{"formula": "Ba3Sr3Ta2N6", "sg": "Pm", "xc": "r2SCAN meta-GGA", "remark": "doubtful: the cell and its end members may not have kept one structure", "energy of mixing from Sr3TaN3 and Ba3TaN3 in the Cmcm structure [meV/atom]": 19.17}